DFT results

According to r²SCAN, CoAsS in P213 (at 300 K) has a lattice thermal conductivity of 29 W/mK, a kL (no isotope scattering) of 29 W/mK, a lattice thermal conductivity at a grain size of 100 nm of 15 W/mK, a lattice contribution to the thermal diffusivity of 12 mm²/s, a constant-volume heat capacity of 2.50 MJ/(m³ K) and a specific-heat-weighted anharmonic phonon linewidth in percent of frequency of 0.23.
At the r²SCAN level, ordered Sn0.25Ge0.5Si0.25 in I-42d (T = 300 K) shows a lattice thermal conductivity of 29 W/mK, a kL (no isotope scattering) of 33 W/mK, a lattice thermal conductivity at a grain size of 100 nm of 8.7 W/mK, a lattice contribution to the thermal diffusivity of 19 mm²/s, a constant-volume heat capacity of 1.52 MJ/(m³ K) and a specific-heat-weighted anharmonic phonon linewidth in percent of frequency of 0.26.